First-principles data

Calculations on monoclinic K3Na3BiSb (Cm) with DFT-HSE06 (remark: doubtful: it includes the strain energy of another functional's geometry) yield a mixing energy relative to K3Na3Bi2 and K3Na3Sb2 in the P3m1 structure of 0.566 meV per atom.